| compound | case | method | remark | stretching force constant between B and Sb (the 4 nearest Sb) [eV/Å²] |
|---|---|---|---|---|
| zinc-blende gallium(III) antimonide | B_Ga, neutral | PBEsol | the host's gap nearly or wholly closes in this functional | 4.4 |